In1 N5 Y4 (space group P3m1, #156) was studied in r²SCAN, where its mass per unit volume equals 6.06 g/cm³, its formation energy ΔEcp relative to the most competing phases equals 32 meV atom⁻¹, its cohesive energy of the solid equals 5.84 eV atom⁻¹ and its total DOS at the Fermi energy equals 0.08 per eV per atom.
O6 Si1 Ti2 (space group P4_2/mnm, #136) was studied in r²SCAN, where its mass per unit volume equals 4.27 g/cm³, its formation energy ΔEcp relative to the most competing phases equals 101 meV atom⁻¹ and its cohesive energy of the solid equals 6.58 eV atom⁻¹.
In1 N2 Y1 (space group P-3m1, #164) was studied in r²SCAN, where its mass per unit volume equals 6.92 g/cm³, its formation energy ΔEcp relative to the most competing phases equals 308 meV atom⁻¹ and its cohesive energy of the solid equals 4.75 eV atom⁻¹.
Within optB86b-vdW, Ba2 Ru1 (space group P-3m1, #164) is found to have a mass per unit volume of 5.58 g/cm³, a formation energy ΔEcp relative to the most competing phases of 531 meV atom⁻¹ and a total DOS at the Fermi energy of 1.57 per eV per atom.
C6 La8 Rh13 (space group P1, #1) (without spin polarization) was studied in r²SCAN, where its mass per unit volume equals 8.68 g/cm³, its cohesive energy of the solid equals 5.91 eV atom⁻¹ and its total DOS at the Fermi energy equals 0.495 per eV per atom.
Within r²SCAN+U+rVV10, Sr3Co2O5Br2 (space group C2) is found to have a mass per unit volume of 4.60 g/cm³ and a formation energy ΔEcp relative to the most competing phases of 57 meV atom⁻¹.
B38 Ba7 O6 (space group R-3, #148) was studied in r²SCAN, where its mass per unit volume equals 4.30 g/cm³, its formation energy ΔEcp relative to the most competing phases equals 95 meV atom⁻¹ and its cohesive energy of the solid equals 6.12 eV atom⁻¹.
Within r²SCAN+rVV10, Hf1 Se3 Ti1 (space group P-31m, #162) is found to have a mass per unit volume of 7.05 g/cm³, a formation energy ΔEcp relative to the most competing phases of 22 meV atom⁻¹, a cohesive energy of the solid of 5.37 eV atom⁻¹ and a total DOS at the Fermi energy of 0.40 per eV per atom.
Within r²SCAN, H6 Ir1 Sc1 (space group R-3m, #166) is found to have a mass per unit volume of 6.64 g/cm³, a formation energy ΔEcp relative to the most competing phases of 101 meV atom⁻¹ and a cohesive energy of the solid of 3.45 eV atom⁻¹.
O6 Sb1 Sn2 (space group P4_2/mnm, #136) was studied in r²SCAN+rVV10, where its mass per unit volume equals 6.72 g/cm³, its formation energy ΔEcp relative to the most competing phases equals 110 meV atom⁻¹, its cohesive energy of the solid equals 4.70 eV atom⁻¹ and its total DOS at the Fermi energy equals 0.23 per eV per atom.
C1 Cl6 Ho1 (space group P-1, #2) was studied in r²SCAN+rVV10, where its mass per unit volume equals 3.43 g/cm³ and its formation energy ΔEcp relative to the most competing phases equals 12 meV atom⁻¹.
Within r²SCAN, ordered FeGa1.5Al2.5 (space group Fmm2, #42) is found to have a mass per unit volume of 4.92 g/cm³, a formation energy ΔEcp relative to the most competing phases of 107 meV atom⁻¹, a cohesive energy of the solid of 3.64 eV atom⁻¹ and a total DOS at the Fermi energy of 0.25 per eV per atom.
Within r²SCAN+U, WMoO4 (space group Cmmm) is found to have a mass per unit volume of 8.08 g/cm³ and a formation energy ΔEcp relative to the most competing phases of -52 meV atom⁻¹.
Mg3NbO5 (space group I4mm) was studied in r²SCAN, where its mass per unit volume equals 3.51 g/cm³, its formation energy ΔEcp relative to the most competing phases equals 255 meV atom⁻¹ and its cohesive energy of the solid equals 5.55 eV atom⁻¹.
Ni3PdSb3 (space group P-3m1) was studied in r²SCAN+rVV10, where its mass per unit volume equals 9.20 g/cm³, its cohesive energy of the solid equals 4.15 eV atom⁻¹ and its total DOS at the Fermi energy equals 0.46 per eV per atom.
Within r²SCAN, Ba2 O6 Pb1 W1 (space group Fm-3m, #225) is found to have a mass per unit volume of 7.72 g/cm³, a formation energy ΔEcp relative to the most competing phases of 103 meV atom⁻¹ and a cohesive energy of the solid of 5.70 eV atom⁻¹.